Relaxed structures from a DFT study of the etch step *OH + *OH → *O + H2O(g) (H2O forming from OH and a neighbouring OH; once the site has reacted with 2 HBr) on bare hexagonal La2O3(0001)

They can include metastable forms, forms that only their symmetry keeps from distorting, and reference structures, such as a clean host or a free molecule. Many lattices were held, and may come from another functional. Learned potentials proposed many of the starting structures, and made any amorphous part.

A slab (1 Br, 1 H, 36 La and 54 O atoms), relaxed in r2SCAN+rVV10 with the first 45 atoms held:
92
Lattice="11.7859 0 0 -5.893 10.2069 0 0 0 25" pbc="T T F"
O 1.963 1.134 6
O 5.891 1.134 6
O 9.82 1.134 6
O -0.001 4.536 6
O 3.927 4.536 6
O 7.856 4.536 6
O -1.966 7.938 6
O 1.963 7.938 6
O 5.891 7.938 6
La -0.001 2.267 6.603
La 3.928 2.267 6.603
La 7.856 2.267 6.603
La -1.965 5.67 6.603
La 1.963 5.67 6.603
La 5.892 5.67 6.603
La -3.93 9.072 6.603
La -0.001 9.072 6.603
La 3.928 9.072 6.603
O 3.926 0 8.106
O 7.855 0 8.106
O 11.784 0 8.106
O 1.962 3.402 8.106
O 5.891 3.402 8.106
O 9.819 3.402 8.106
O -0.002 6.805 8.106
O 3.926 6.805 8.106
O 7.855 6.805 8.106
La 1.96 1.131 9.585
La 5.888 1.131 9.585
La 9.817 1.131 9.585
La -0.005 4.533 9.585
La 3.924 4.533 9.585
La 7.853 4.533 9.585
La -1.969 7.936 9.585
La 1.96 7.936 9.585
La 5.888 7.936 9.585
O -0.004 2.265 10.241
O 3.924 2.265 10.241
O 7.853 2.265 10.241
O -1.968 5.668 10.241
O 1.96 5.668 10.241
O 5.889 5.668 10.241
O -3.933 9.07 10.241
O -0.004 9.07 10.241
O 3.924 9.07 10.241
O 5.886 7.981 11.944
O 1.973 1.102 11.975
O 9.804 1.097 11.973
O -1.971 7.938 12.034
O 1.966 7.94 12.025
O 5.887 1.141 12.062
O 3.878 4.514 12.118
O 7.9 4.519 12.118
O -0.005 4.571 12.145
La -0.007 2.225 12.685
La 3.884 2.226 12.659
La 7.895 2.228 12.66
La 1.96 5.73 12.749
La 5.889 5.74 12.674
La -3.947 9.048 12.68
La 3.936 9.047 12.68
La -0.001 9.055 12.704
La -1.967 5.727 12.751
O 4.132 6.907 14.071
O 7.627 6.928 14.073
O 0.019 6.985 14.108
O 3.84 0.023 14.21
O 7.93 0.028 14.208
O 9.966 3.042 14.249
O 5.897 3.415 14.245
O -0.002 0.058 14.274
O 1.796 3.061 14.256
O -2.053 5.607 15.543
La 0 4.538 15.575
La 4.025 4.468 15.601
La 7.753 4.46 15.604
O 2.046 5.603 15.616
La 2.041 1.053 15.672
La 9.733 1.051 15.673
La 5.889 1.172 15.656
La 5.889 7.914 15.695
La -1.917 7.949 15.754
La 1.899 7.943 15.762
O -0.009 9.188 16.191
O 3.935 2.263 16.319
O 7.841 2.261 16.332
O 5.891 5.631 16.332
O -3.893 9.017 16.337
O 3.881 9.013 16.329
O -0.007 2.283 16.765
H -0.008 2.341 17.729
Br -0.054 6.431 18.021

A slab (1 Br, 1 H, 36 La and 54 O atoms), relaxed in r2SCAN+rVV10 with the first 45 atoms held:
92
Lattice="11.7859 0 0 -5.893 10.2069 0 0 0 25" pbc="T T F"
O 1.963 1.134 6
O 5.891 1.134 6
O 9.82 1.134 6
O -0.001 4.536 6
O 3.927 4.536 6
O 7.856 4.536 6
O -1.966 7.938 6
O 1.963 7.938 6
O 5.891 7.938 6
La -0.001 2.267 6.603
La 3.928 2.267 6.603
La 7.856 2.267 6.603
La -1.965 5.67 6.603
La 1.963 5.67 6.603
La 5.892 5.67 6.603
La -3.93 9.072 6.603
La -0.001 9.072 6.603
La 3.928 9.072 6.603
O 3.926 0 8.106
O 7.855 0 8.106
O 11.784 0 8.106
O 1.962 3.402 8.106
O 5.891 3.402 8.106
O 9.819 3.402 8.106
O -0.002 6.805 8.106
O 3.926 6.805 8.106
O 7.855 6.805 8.106
La 1.96 1.131 9.585
La 5.888 1.131 9.585
La 9.817 1.131 9.585
La -0.005 4.533 9.585
La 3.924 4.533 9.585
La 7.853 4.533 9.585
La -1.969 7.936 9.585
La 1.96 7.936 9.585
La 5.888 7.936 9.585
O -0.004 2.265 10.241
O 3.924 2.265 10.241
O 7.853 2.265 10.241
O -1.968 5.668 10.241
O 1.96 5.668 10.241
O 5.889 5.668 10.241
O -3.933 9.07 10.241
O -0.004 9.07 10.241
O 3.924 9.07 10.241
O 1.995 1.134 11.986
O 5.862 1.154 11.977
O 3.925 4.481 11.974
O 7.886 4.535 12.047
O -0.026 4.557 12.032
O 9.813 1.099 12.076
O -1.968 7.929 12.058
O 1.966 7.947 12.094
O 5.87 7.968 12.104
La 7.829 2.249 12.683
La 0.022 2.262 12.688
La 3.925 2.258 12.679
La 1.999 5.635 12.665
La -1.976 5.674 12.665
La 5.866 5.652 12.709
La -3.928 9.099 12.698
La -0.008 9.125 12.678
La 3.909 9.068 12.754
O 7.618 0.175 14.111
O 3.899 6.433 14.108
O 3.921 0.017 14.156
O 0.239 0.269 14.24
O 1.86 3.387 14.225
O 5.938 3.435 14.18
O 0.051 6.787 14.242
O 7.816 6.792 14.209
O -1.832 3.279 14.284
O 3.884 9.012 15.324
La 0.012 4.617 15.635
La 1.871 7.872 15.602
La 2.026 1.086 15.709
La 5.918 1.137 15.695
La 9.788 1.138 15.654
La 7.838 4.542 15.699
La 3.932 4.567 15.721
La -1.938 7.924 15.653
La 5.968 7.943 15.759
O 3.945 2.272 16.244
O -1.966 5.667 16.244
O -3.832 9.039 16.242
O 7.888 2.266 16.305
O 1.947 5.693 16.347
O 0.009 9.062 16.287
O 5.914 5.695 16.351
O 0.042 2.405 16.676
H -0.055 2.058 17.576
Br 5.111 9.882 18.16

A slab (2 Br, 2 H, 36 La and 54 O atoms), relaxed in r2SCAN+rVV10 with the first 45 atoms held:
94
Lattice="11.7859 0 0 -5.893 10.2069 0 0 0 25" pbc="T T F"
O 1.963 1.134 6
O 5.891 1.134 6
O 9.82 1.134 6
O -0.001 4.536 6
O 3.927 4.536 6
O 7.856 4.536 6
O -1.966 7.938 6
O 1.963 7.938 6
O 5.891 7.938 6
La -0.001 2.267 6.603
La 3.928 2.267 6.603
La 7.856 2.267 6.603
La -1.965 5.67 6.603
La 1.963 5.67 6.603
La 5.892 5.67 6.603
La -3.93 9.072 6.603
La -0.001 9.072 6.603
La 3.928 9.072 6.603
O 3.926 0 8.106
O 7.855 0 8.106
O 11.784 0 8.106
O 1.962 3.402 8.106
O 5.891 3.402 8.106
O 9.819 3.402 8.106
O -0.002 6.805 8.106
O 3.926 6.805 8.106
O 7.855 6.805 8.106
La 1.96 1.131 9.585
La 5.888 1.131 9.585
La 9.817 1.131 9.585
La -0.005 4.533 9.585
La 3.924 4.533 9.585
La 7.853 4.533 9.585
La -1.969 7.936 9.585
La 1.96 7.936 9.585
La 5.888 7.936 9.585
O -0.004 2.265 10.241
O 3.924 2.265 10.241
O 7.853 2.265 10.241
O -1.968 5.668 10.241
O 1.96 5.668 10.241
O 5.889 5.668 10.241
O -3.933 9.07 10.241
O -0.004 9.07 10.241
O 3.924 9.07 10.241
O 2.002 1.139 12.018
O 5.847 1.139 12.017
O 9.817 1.089 12.024
O 3.924 4.448 12.001
O 1.994 7.964 12.022
O 5.855 7.964 12.022
O -0.042 4.569 12.096
O 7.891 4.569 12.096
O -1.969 7.942 12.137
La 3.924 2.246 12.663
La -0.005 2.262 12.699
La 7.854 2.262 12.699
La -1.968 5.685 12.733
La 1.991 5.676 12.718
La 5.857 5.675 12.718
La -3.978 9.078 12.697
La 0.04 9.078 12.697
La 3.924 9.07 12.695
O 3.925 6.312 14.186
O 0.364 6.975 14.226
O 7.483 6.975 14.227
O 0.212 0.322 14.265
O 7.636 0.321 14.265
O 9.818 2.984 14.309
O 1.743 3.402 14.324
O 6.106 3.402 14.324
O -1.969 10.163 14.269
O 3.925 8.955 15.093
O -1.969 5.747 15.234
La 9.818 1.019 15.619
La -1.969 8.063 15.639
La 1.998 1.106 15.714
La 5.852 1.106 15.715
La 0.028 4.58 15.714
La 7.82 4.58 15.715
La 3.924 4.583 15.822
La 1.914 7.894 15.816
La 5.934 7.893 15.817
O 3.925 2.279 16.23
O -3.896 9.074 16.366
O -0.042 9.074 16.367
O 1.911 5.654 16.456
O 5.937 5.653 16.457
O 0.034 2.206 16.726
O 7.816 2.206 16.726
H -0.213 2.347 17.651
H 8.064 2.346 17.651
Br 3.919 9.282 18.141
Br -1.967 4.471 18.167

A slab (2 Br, 2 H, 36 La and 54 O atoms), relaxed in r2SCAN+rVV10 with the first 45 atoms held:
94
Lattice="11.7859 0 0 -5.893 10.2069 0 0 0 25" pbc="T T F"
O 1.963 1.134 6
O 5.891 1.134 6
O 9.82 1.134 6
O -0.001 4.536 6
O 3.927 4.536 6
O 7.856 4.536 6
O -1.966 7.938 6
O 1.963 7.938 6
O 5.891 7.938 6
La -0.001 2.267 6.603
La 3.928 2.267 6.603
La 7.856 2.267 6.603
La -1.965 5.67 6.603
La 1.963 5.67 6.603
La 5.892 5.67 6.603
La -3.93 9.072 6.603
La -0.001 9.072 6.603
La 3.928 9.072 6.603
O 3.926 0 8.106
O 7.855 0 8.106
O 11.784 0 8.106
O 1.962 3.402 8.106
O 5.891 3.402 8.106
O 9.819 3.402 8.106
O -0.002 6.805 8.106
O 3.926 6.805 8.106
O 7.855 6.805 8.106
La 1.96 1.131 9.585
La 5.888 1.131 9.585
La 9.817 1.131 9.585
La -0.005 4.533 9.585
La 3.924 4.533 9.585
La 7.853 4.533 9.585
La -1.969 7.936 9.585
La 1.96 7.936 9.585
La 5.888 7.936 9.585
O -0.004 2.265 10.241
O 3.924 2.265 10.241
O 7.853 2.265 10.241
O -1.968 5.668 10.241
O 1.96 5.668 10.241
O 5.889 5.668 10.241
O -3.933 9.07 10.241
O -0.004 9.07 10.241
O 3.924 9.07 10.241
O 5.865 1.145 12.044
O 2.021 1.154 12.032
O 3.935 4.469 12.031
O -0.059 4.566 12
O 7.901 4.561 12.011
O -1.969 7.881 12.011
O 9.807 1.129 12.095
O 1.957 7.946 12.094
O 5.857 7.955 12.119
La 0.028 2.287 12.704
La 3.942 2.255 12.747
La 7.825 2.291 12.686
La 1.958 5.629 12.705
La 5.888 5.638 12.717
La -1.97 5.669 12.661
La -3.907 9.086 12.717
La -0.04 9.081 12.686
La 3.9 9.084 12.691
O 6.182 3.585 14.142
O -1.981 9.857 14.141
O 7.601 0.142 14.226
O 0.314 0.412 14.313
O -1.823 3.3 14.333
O 1.622 3.595 14.304
O 3.727 6.319 14.312
O 0.156 6.727 14.334
O 7.751 6.861 14.268
O 4.014 9.018 15.068
O 3.992 2.226 15.306
La 9.766 1.111 15.649
La 1.952 7.993 15.649
La 5.99 1.073 15.706
La 7.826 4.524 15.743
La -0.069 4.573 15.695
La -1.973 7.966 15.743
La 1.982 1.109 15.779
La 3.956 4.527 15.778
La 5.963 7.894 15.808
O 7.88 2.249 16.34
O -1.992 5.681 16.254
O 0.024 9.056 16.341
O 5.893 5.657 16.414
O -3.921 9.073 16.413
O -0.146 2.243 16.754
O 1.911 5.803 16.753
H 0.053 2.275 17.7
H 1.983 5.61 17.698
Br 3.809 9.141 18.071
Br 2.726 2.961 18.249

A slab (2 Br, 2 H, 36 La and 54 O atoms), relaxed in r2SCAN+rVV10 with the first 45 atoms held:
94
Lattice="11.7859 0 0 -5.893 10.2069 0 0 0 25" pbc="T T F"
O 1.963 1.134 6
O 5.891 1.134 6
O 9.82 1.134 6
O -0.001 4.536 6
O 3.927 4.536 6
O 7.856 4.536 6
O -1.966 7.938 6
O 1.963 7.938 6
O 5.891 7.938 6
La -0.001 2.267 6.603
La 3.928 2.267 6.603
La 7.856 2.267 6.603
La -1.965 5.67 6.603
La 1.963 5.67 6.603
La 5.892 5.67 6.603
La -3.93 9.072 6.603
La -0.001 9.072 6.603
La 3.928 9.072 6.603
O 3.926 0 8.106
O 7.855 0 8.106
O 11.784 0 8.106
O 1.962 3.402 8.106
O 5.891 3.402 8.106
O 9.819 3.402 8.106
O -0.002 6.805 8.106
O 3.926 6.805 8.106
O 7.855 6.805 8.106
La 1.96 1.131 9.585
La 5.888 1.131 9.585
La 9.817 1.131 9.585
La -0.005 4.533 9.585
La 3.924 4.533 9.585
La 7.853 4.533 9.585
La -1.969 7.936 9.585
La 1.96 7.936 9.585
La 5.888 7.936 9.585
O -0.004 2.265 10.241
O 3.924 2.265 10.241
O 7.853 2.265 10.241
O -1.968 5.668 10.241
O 1.96 5.668 10.241
O 5.889 5.668 10.241
O -3.933 9.07 10.241
O -0.004 9.07 10.241
O 3.924 9.07 10.241
O 2.031 1.149 12
O 5.863 1.146 12.017
O 3.944 4.462 12
O 5.828 7.97 12.011
O 9.802 1.115 12.051
O -0.028 4.549 12.083
O 7.872 4.527 12.128
O -1.953 7.922 12.129
O 1.966 7.957 12.05
La 0.031 2.237 12.7
La 7.841 2.228 12.707
La 3.933 2.259 12.669
La -1.971 5.668 12.69
La 2.005 5.652 12.702
La 5.86 5.697 12.726
La -3.972 9.078 12.726
La 0.022 9.1 12.708
La 3.901 9.083 12.711
O 7.597 0.148 14.149
O 7.408 7.059 14.232
O 0.355 0.298 14.264
O 5.939 3.472 14.294
O 3.847 6.336 14.263
O -2.006 10.126 14.292
O -1.673 3.018 14.37
O 1.823 3.477 14.35
O 0.484 6.738 14.377
O -2.058 5.725 15.075
O 3.98 9.033 15.109
La -0.058 4.569 15.568
La 5.938 1.108 15.746
La 9.811 1.105 15.73
La 1.98 7.958 15.741
La 2.047 1.063 15.754
La 4.031 4.495 15.757
La 7.808 4.51 15.774
La -1.969 7.992 15.777
La 5.95 7.902 15.856
O 3.978 2.236 16.29
O 7.892 2.261 16.312
O 0.021 9.044 16.318
O 5.938 5.622 16.476
O -3.868 9.056 16.474
O 0.034 2.271 16.794
O 1.981 5.636 16.802
H -0.061 2.357 17.752
H 1.855 5.665 17.759
Br -1.685 5.508 18.092
Br 3.827 9.16 18.17

A slab (2 Br, 2 H, 36 La and 54 O atoms), relaxed in r2SCAN+rVV10 with the first 45 atoms held:
94
Lattice="11.7859 0 0 -5.893 10.2069 0 0 0 25" pbc="T T F"
O 1.963 1.134 6
O 5.891 1.134 6
O 9.82 1.134 6
O -0.001 4.536 6
O 3.927 4.536 6
O 7.856 4.536 6
O -1.966 7.938 6
O 1.963 7.938 6
O 5.891 7.938 6
La -0.001 2.267 6.603
La 3.928 2.267 6.603
La 7.856 2.267 6.603
La -1.965 5.67 6.603
La 1.963 5.67 6.603
La 5.892 5.67 6.603
La -3.93 9.072 6.603
La -0.001 9.072 6.603
La 3.928 9.072 6.603
O 3.926 0 8.106
O 7.855 0 8.106
O 11.784 0 8.106
O 1.962 3.402 8.106
O 5.891 3.402 8.106
O 9.819 3.402 8.106
O -0.002 6.805 8.106
O 3.926 6.805 8.106
O 7.855 6.805 8.106
La 1.96 1.131 9.585
La 5.888 1.131 9.585
La 9.817 1.131 9.585
La -0.005 4.533 9.585
La 3.924 4.533 9.585
La 7.853 4.533 9.585
La -1.969 7.936 9.585
La 1.96 7.936 9.585
La 5.888 7.936 9.585
O -0.004 2.265 10.241
O 3.924 2.265 10.241
O 7.853 2.265 10.241
O -1.968 5.668 10.241
O 1.96 5.668 10.241
O 5.889 5.668 10.241
O -3.933 9.07 10.241
O -0.004 9.07 10.241
O 3.924 9.07 10.241
O 2.032 1.148 12
O 5.862 1.147 12.017
O 3.942 4.464 11.997
O 1.968 7.957 12.049
O 5.829 7.971 12.012
O 9.801 1.116 12.053
O -0.027 4.548 12.082
O 7.873 4.525 12.132
O -1.955 7.922 12.129
La 0.032 2.236 12.701
La 7.838 2.226 12.708
La 3.933 2.263 12.669
La -1.97 5.667 12.69
La 2.005 5.654 12.701
La 5.859 5.697 12.727
La -3.975 9.078 12.725
La 0.023 9.099 12.706
La 3.901 9.084 12.712
O 7.591 0.141 14.146
O 7.404 7.056 14.233
O 0.354 0.297 14.264
O 1.827 3.474 14.348
O 5.926 3.472 14.29
O 3.847 6.339 14.263
O -2.002 10.121 14.3
O -1.662 3.021 14.375
O 0.481 6.742 14.374
O -2.058 5.729 15.076
O 3.979 9.038 15.11
La -0.06 4.565 15.568
La 5.934 1.102 15.746
La 9.813 1.106 15.735
La 1.98 7.957 15.738
La 2.046 1.062 15.757
La 4.031 4.491 15.755
La 7.81 4.512 15.777
La -1.97 7.995 15.771
La 5.948 7.9 15.857
O 3.977 2.232 16.295
O 7.89 2.259 16.302
O 0.02 9.041 16.322
O 5.937 5.62 16.477
O -3.87 9.053 16.474
O 0.039 2.265 16.796
O 1.978 5.634 16.799
H -0.06 2.365 17.752
H 1.861 5.663 17.757
Br -1.708 5.434 18.092
Br 3.822 9.146 18.171

A slab (2 Br, 2 H, 36 La and 54 O atoms), relaxed in r2SCAN+rVV10 with the first 45 atoms held:
94
Lattice="11.7859 0 0 -5.893 10.2069 0 0 0 25" pbc="T T F"
O 1.963 1.134 6
O 5.891 1.134 6
O 9.82 1.134 6
O -0.001 4.536 6
O 3.927 4.536 6
O 7.856 4.536 6
O -1.966 7.938 6
O 1.963 7.938 6
O 5.891 7.938 6
La -0.001 2.267 6.603
La 3.928 2.267 6.603
La 7.856 2.267 6.603
La -1.965 5.67 6.603
La 1.963 5.67 6.603
La 5.892 5.67 6.603
La -3.93 9.072 6.603
La -0.001 9.072 6.603
La 3.928 9.072 6.603
O 3.926 0 8.106
O 7.855 0 8.106
O 11.784 0 8.106
O 1.962 3.402 8.106
O 5.891 3.402 8.106
O 9.819 3.402 8.106
O -0.002 6.805 8.106
O 3.926 6.805 8.106
O 7.855 6.805 8.106
La 1.96 1.131 9.585
La 5.888 1.131 9.585
La 9.817 1.131 9.585
La -0.005 4.533 9.585
La 3.924 4.533 9.585
La 7.853 4.533 9.585
La -1.969 7.936 9.585
La 1.96 7.936 9.585
La 5.888 7.936 9.585
O -0.004 2.265 10.241
O 3.924 2.265 10.241
O 7.853 2.265 10.241
O -1.968 5.668 10.241
O 1.96 5.668 10.241
O 5.889 5.668 10.241
O -3.933 9.07 10.241
O -0.004 9.07 10.241
O 3.924 9.07 10.241
O 5.865 1.138 12.026
O 9.804 1.099 12.038
O 2.03 1.151 11.991
O 3.952 4.47 11.999
O 5.806 7.976 12.006
O 7.857 4.51 12.095
O -0.02 4.568 12.088
O -1.948 7.902 12.102
O 1.984 7.966 12.086
La 0.039 2.237 12.659
La 7.849 2.228 12.698
La 3.921 2.274 12.692
La -2.002 5.646 12.664
La 2.034 5.644 12.719
La 5.86 5.696 12.726
La -3.979 9.073 12.729
La -0.003 9.115 12.673
La 3.929 9.102 12.748
O 7.642 0.034 14.132
O 0.257 0.256 14.129
O 1.902 3.494 14.248
O 7.374 7.025 14.209
O -2.017 10.067 14.235
O -1.79 3.114 14.257
O 5.956 3.42 14.259
O 3.94 6.434 14.302
O 0.651 6.592 14.53
O -2.05 5.807 15.029
La -0.126 4.512 15.483
O 4.027 9.148 15.586
La 1.971 1.081 15.718
La 5.941 1.14 15.69
La 9.947 1.243 15.747
La 7.843 4.476 15.716
La 1.953 8.12 15.663
La 4.005 4.478 15.822
La -2.021 8.022 15.81
La 5.906 7.773 15.869
O 3.976 2.213 16.182
O 7.911 2.236 16.315
O -0.02 9.1 16.319
O 5.989 5.485 16.439
O -3.956 9.053 16.448
O 0.084 2.263 16.542
H 1.042 3.218 17.34
O 1.692 4.023 17.37
Br -1.713 5.538 18.033
Br 3.276 6.734 17.993
H 1.626 4.489 18.213

A slab (2 Br, 36 La and 53 O atoms), relaxed in r2SCAN+rVV10 with the first 45 atoms held:
91
Lattice="11.7859 0 0 -5.893 10.2069 0 0 0 25" pbc="T T F"
O 1.963 1.134 6
O 5.891 1.134 6
O 9.82 1.134 6
O -0.001 4.536 6
O 3.927 4.536 6
O 7.856 4.536 6
O -1.966 7.938 6
O 1.963 7.938 6
O 5.891 7.938 6
La -0.001 2.267 6.603
La 3.928 2.267 6.603
La 7.856 2.267 6.603
La -1.965 5.67 6.603
La 1.963 5.67 6.603
La 5.892 5.67 6.603
La -3.93 9.072 6.603
La -0.001 9.072 6.603
La 3.928 9.072 6.603
O 3.926 0 8.106
O 7.855 0 8.106
O 11.784 0 8.106
O 1.962 3.402 8.106
O 5.891 3.402 8.106
O 9.819 3.402 8.106
O -0.002 6.805 8.106
O 3.926 6.805 8.106
O 7.855 6.805 8.106
La 1.96 1.131 9.585
La 5.888 1.131 9.585
La 9.817 1.131 9.585
La -0.005 4.533 9.585
La 3.924 4.533 9.585
La 7.853 4.533 9.585
La -1.969 7.936 9.585
La 1.96 7.936 9.585
La 5.888 7.936 9.585
O -0.004 2.265 10.241
O 3.924 2.265 10.241
O 7.853 2.265 10.241
O -1.968 5.668 10.241
O 1.96 5.668 10.241
O 5.889 5.668 10.241
O -3.933 9.07 10.241
O -0.004 9.07 10.241
O 3.924 9.07 10.241
O 2.006 1.167 11.97
O 5.874 1.158 11.996
O 3.939 4.49 11.988
O 9.807 1.139 12.089
O -0.044 4.544 12.054
O 7.854 4.529 12.06
O -1.95 7.893 12.062
O 5.861 7.935 12.085
O 1.972 7.951 12.068
La 0.035 2.243 12.687
La 7.828 2.247 12.706
La 3.928 2.256 12.675
La 1.978 5.648 12.711
La -1.995 5.657 12.666
La 5.863 5.661 12.69
La -3.927 9.105 12.719
La -0.012 9.106 12.679
La 3.92 9.086 12.71
O 0.362 0.218 14.131
O 7.561 0.073 14.17
O -1.923 3.39 14.247
O 5.874 3.45 14.206
O 7.778 6.843 14.22
O -1.958 10.138 14.152
O 1.902 3.505 14.274
O 3.774 6.365 14.271
O 0.239 6.77 14.358
O 3.998 9.058 15.087
La -0.131 4.447 15.609
La 1.935 8.085 15.633
La 5.905 1.11 15.725
La 9.827 1.155 15.74
La 4.066 4.456 15.674
La 7.853 4.538 15.684
La -1.961 7.965 15.716
La 1.926 1.127 15.762
La 5.955 7.906 15.772
O 3.939 2.217 16.233
O -1.987 5.682 16.207
O -0.056 2.273 16.343
O 7.873 2.282 16.264
O 5.942 5.66 16.345
O -0.008 9.074 16.334
O -3.908 9.045 16.36
Br 1.931 5.649 17.599
Br 3.894 9.242 18.085

A slab (2 Br, 36 La and 53 O atoms), relaxed in r2SCAN+rVV10 with the first 45 atoms held:
91
Lattice="11.7859 0 0 -5.893 10.2069 0 0 0 25" pbc="T T F"
O 1.963 1.134 6
O 5.891 1.134 6
O 9.82 1.134 6
O -0.001 4.536 6
O 3.927 4.536 6
O 7.856 4.536 6
O -1.966 7.938 6
O 1.963 7.938 6
O 5.891 7.938 6
La -0.001 2.267 6.603
La 3.928 2.267 6.603
La 7.856 2.267 6.603
La -1.965 5.67 6.603
La 1.963 5.67 6.603
La 5.892 5.67 6.603
La -3.93 9.072 6.603
La -0.001 9.072 6.603
La 3.928 9.072 6.603
O 3.926 0 8.106
O 7.855 0 8.106
O 11.784 0 8.106
O 1.962 3.402 8.106
O 5.891 3.402 8.106
O 9.819 3.402 8.106
O -0.002 6.805 8.106
O 3.926 6.805 8.106
O 7.855 6.805 8.106
La 1.96 1.131 9.585
La 5.888 1.131 9.585
La 9.817 1.131 9.585
La -0.005 4.533 9.585
La 3.924 4.533 9.585
La 7.853 4.533 9.585
La -1.969 7.936 9.585
La 1.96 7.936 9.585
La 5.888 7.936 9.585
O -0.004 2.265 10.241
O 3.924 2.265 10.241
O 7.853 2.265 10.241
O -1.968 5.668 10.241
O 1.96 5.668 10.241
O 5.889 5.668 10.241
O -3.933 9.07 10.241
O -0.004 9.07 10.241
O 3.924 9.07 10.241
O 9.8 1.104 11.995
O 1.996 7.972 11.984
O 5.835 7.956 11.973
O 5.893 1.139 12.058
O 1.99 1.167 12.064
O -0.026 4.538 12.069
O 3.929 4.494 12.054
O 7.854 4.518 12.09
O -1.961 7.913 12.082
La -0.031 2.24 12.679
La 3.95 2.249 12.666
La 7.88 2.251 12.705
La -1.98 5.661 12.71
La 1.964 5.699 12.71
La 5.887 5.708 12.686
La 0.014 9.047 12.69
La -3.967 9.057 12.721
La 3.932 9.078 12.675
O 7.477 6.996 14.133
O 0.051 0.039 14.15
O 9.91 3.093 14.181
O 5.871 3.448 14.245
O 0.424 6.936 14.248
O -1.961 10.118 14.221
O 1.92 10.168 14.21
O 3.849 6.689 14.271
O 1.851 3.633 14.364
O -1.99 5.723 15.089
La -0.126 4.414 15.644
La 4.055 4.468 15.607
La 1.932 1.112 15.719
La 5.881 1.129 15.687
La 9.823 1.152 15.73
La 7.823 4.533 15.742
La 1.95 8.101 15.671
La 5.914 7.904 15.764
La -1.962 8 15.768
O 3.916 2.242 16.204
O 3.959 9.1 16.226
O 7.827 2.277 16.266
O 5.9 5.618 16.344
O -0.007 2.245 16.352
O -3.919 9.097 16.352
O -0.023 9.124 16.356
Br 1.982 5.654 17.595
Br -2.127 5.59 18.089
